First-principles data

Crystal  Space group  System  Theory  Remark  Result
cubic Si3N4  -  (001)-plane biaxial strain: +0.5%  PBEsol  -  energy relative to the unstrained cell 0.731 meV/atom; mean in-plane stress, positive in tension 2.892 GPa
B8 FeO  P63/mmc  under uniaxial strain of +3% in the [11-20] direction  PET-OMat-S (machine-learned potential)  doubtful: it relaxed to a cell whose proportions differ from the given one's by over 8%  energy relative to the unstrained cell 0.203 meV/atom; uniaxial stress, positive in tension 4.506 GPa
SrSi2  P4132  -4.5% biaxial strain in the (111) plane, other dimensions held  PET-OMat-S (machine-learned potential)  -  energy relative to the unstrained cell 48.15 meV/atom; mean in-plane stress, positive in tension -8.022 GPa
SnSi5C6  P3m1  under uniaxial strain of +2% in the [0001] direction  PBE  -  energy relative to the unstrained cell 6.428 meV/atom; uniaxial stress, positive in tension 9.003 GPa
Al3Mo4Sc2C3  Cmcm  (001)-plane biaxial strain: +0.8%  SevenNet-0 (machine-learned potential)  -  energy relative to the unstrained cell 1.134 meV/atom; mean in-plane stress, positive in tension 1.581 GPa
Ni2Fe3  P4/mmm  (001)-plane biaxial strain: -2%  EAM (force field)  doubtful: it relaxed to a cell whose proportions differ from the given one's by over 8%  energy relative to the unstrained cell 3.305 meV/atom; mean in-plane stress, positive in tension -2.754 GPa
trechmannite (AgAsS2)  -  (0001)-plane biaxial strain: +1%  PBEsol  -  energy relative to the unstrained cell 0.695 meV/atom; mean in-plane stress, positive in tension 0.568 GPa
ordered Zr0.25Ti0.75O2  Pm  under uniaxial strain of +2% in the [100] direction  PET-OMat-S (machine-learned potential)  -  energy relative to the unstrained cell 0.977 meV/atom; uniaxial stress, positive in tension 0.925 GPa